r2SCAN+rVV10 run on Ce4Ni3N7 in Immm, #71 finished: elastic shear modulus = 103 GPa, tensile modulus = 265 GPa
DFT (r2SCAN) run on YPd in Cmcm, #63 finished: elastic shear modulus = 28 GPa, tensile modulus = 75 GPa
DFT (r2SCAN) run on BeGe2O5 in Pnnm, #58 finished: elastic shear modulus = 102 GPa, tensile modulus = 256 GPa
r2SCAN+rVV10 run on HgCd3In8Se16 in P-42m, #111 finished: elastic shear modulus = 17 GPa, tensile modulus = 44 GPa
r2SCAN+D4 run on TeSO5 in P-1, #2 finished: elastic shear modulus = 25 GPa, tensile modulus = 63 GPa
DFT (r2SCAN) run on PdPt5 in Cmmm finished: elastic shear modulus = 58 GPa, tensile modulus = 161 GPa
DFT (r2SCAN) run on L12 YPt3 in Pm-3m, #221 finished: elastic shear modulus = 76 GPa, tensile modulus = 200 GPa
DFT (r2SCAN) run on La2Pd6Cu in Fm-3m, #225 finished: elastic shear modulus = 12 GPa, tensile modulus = 36 GPa